First-principles data

With r²SCAN, we obtain for rhombohedral YScPd4Sn2 in R-3m a L* value of 72, a CIELAB a* of 4, a CIELAB yellow-blue coordinate b* of 14 and a C* (CIELAB color) of 14.
Calculations on orthorhombic FePd2 in Immm with r²SCAN yield a L* value of 85, a CIELAB a* of -1, a CIELAB yellow-blue coordinate b* of 1 and a C* (CIELAB color) of 1.
Calculations on cubic RhSnBi in F-43m with r²SCAN yield a L* value of 80, a CIELAB a* of 0.00, a CIELAB yellow-blue coordinate b* of 13 and a C* (CIELAB color) of 13.
With r²SCAN, we obtain for cubic MgNbRuRh in F-43m a L* value of 78, a CIELAB a* of -2, a CIELAB yellow-blue coordinate b* of -4 and a C* (CIELAB color) of 5.